First-principles data

Formula; Space group; Theory; Remark; Formation energy referenced to the P42/mnm phases of IrGa3 and CoGa3 [meV/atom]
orthorhombic Co3IrGa12; Amm2; DFT (LDA); doubtful: it includes the strain energy of another functional's geometry; -1.735